Sc2TaVAl2As2 (space group Pm), at 1.5 GPa; PBEsol; volume 16.5 Å³/atom
Cs₂AgAsCl₆ (space group Fm-3m, cubic), keeping the Cs₂AgSbCl₆ lattice; HSE06; computed smallest direct gap 3.218 eV
Na₄Br₃Cl (space group Pm-3m, cubic), under an applied pressure of 2 GPa; PBEsol; lattice constant a 5.717 Å; density 3.263 g/cm³; mean distance to the nearest neighbour 2.858 Å; shortest distance from Na to its first shell of neighbours 2.858 Å; longest distance from Na to its first shell of neighbours 2.858 Å; change in volume -7.231 %
alpha-LiFeO2-type LiInO₂; rSCAN; mean electron effective mass 0.31 m_e
CsKHCl (space group P4mm), +2.4% uniaxial strain along [001]; HSE06@PBE; computed band gap 3.95 eV
Sr₂AlTaS₆ (space group C2/m, monoclinic); PBEsol; mean electron effective mass 0.42 m_e
Sr₂TiSnO₆ (space group Fm-3m, cubic), uniaxial strain ε = -0.8% along [110]; PET-OMat-S (machine-learned potential); energy relative to the unstrained cell 0.588 meV/atom; uniaxial stress, positive in tension -1.808 GPa
Cd₂SSe (space group P-4m2, tetragonal), ordered, space group P-4m2, 67% unlike pairs; r2SCAN; computed band gap 1.22 eV